rVV10+U run on AlGd2Rh3 (space group R-3m, rhombohedral), pressure: 5 GPa finished: magnetic moment = 2.38 μ_B/atom
SevenNet-0 (machine-learned potential) run on NiTaTi2 (space group Ama2, orthorhombic) (remark: without LO-TO splitting) finished: highest phonon wavenumber at q = 0 (without LO–TO splitting) = 235 1/cm
TPSS run on C20H17N3O3 (space group P1, triclinic) (remark: doubtful) finished: conduction-band effective mass = 4.99 m0
vdW-DF-cx run on C7H4NiO2S7 (space group C2/c, monoclinic) finished: calculated bandgap = 0.53 eV
DFT-PBEsol run on ZrNb3Fe (space group R3m) finished: formation energy = 0.06 eV atom⁻¹
PET-OMat-S (machine-learned potential) run on CrFe4Pt18V (space group I4/mmm, tetragonal), under biaxial strain of -2.4% in the (001) plane (remark: not the ground state) finished: strain-induced change in total energy = 14.32 meV atom⁻¹, direction-averaged in-plane stress σip (positive for tension) = -7.197 GPa
SevenNet-0 (machine-learned potential) run on AsCuZn (space group P63mc, hexagonal) finished: elastic tensor component C44 = 14.17 GPa, polycrystalline Poisson's ratio ν (Hill average) = 0.357, vL (polycrystal) = 3.915 km/s, speed of sound (shear waves, polycrystal) = 1.845 km/s, elastic Debye temperature θD = 234.8 K
DFT-PBEsol run on Pd4AuCuSn2 (space group Pmmm), -3% biaxial strain in the (001) plane finished: calculated bandgap = 0.00 eV
DFT-r2SCAN run on Na5NpO6 (space group C2/m, monoclinic), under biaxial strain of +2.25% in the (100) plane, other dimensions fixed (remark: without LO-TO splitting) finished: highest phonon wavenumber at q = 0 (without LO–TO splitting) = 675 1/cm
PET-OMat-S (machine-learned potential) run on Ge2Pd3RuSi2 (space group P4mm, tetragonal) finished: volume = 14.9 Å³/atom
SCAN run on SrO (strontium oxide) (space group P63/mmc, hexagonal), under biaxial strain of +2% in the (11-20) plane finished: strong-absorption onset (α = 10 μm⁻¹) = 4.133 eV, R at 589 nm = 10.82 %, refractive index at 589 nm = 1.980, extinction coefficient k at 589 nm = 0.000, refractive index at 193 nm = 1.712, extinction coefficient k at 193 nm = 0.768; vs experimental value: unstrained SrO (Fm-3m): refractive index = 1.87 (average index)
mBJ run on Sc2Se2Te (space group Immm, orthorhombic), under biaxial strain of +1% in the (001) plane finished: calculated bandgap = 1.29 eV
PBEsol+SOC run on CCo2MgRu (space group P4/mmm, tetragonal) finished: magnetic moment = 0.36 μ_B/atom
rVV10 run on S3SeSn2 (space group Fmm2, orthorhombic), pressure: 12 GPa finished: volume = 20.1 Å³/atom
DFT-r2SCAN run on CMo2N3Nb2 (space group P3m1, trigonal), uniaxially strained by +1.2% along [0001] finished: calculated bandgap = 0.00 eV
DFT-r2SCAN run on Ba4Bi2S (space group I4/mmm, tetragonal) finished: conduction-band effective mass = 0.30 m0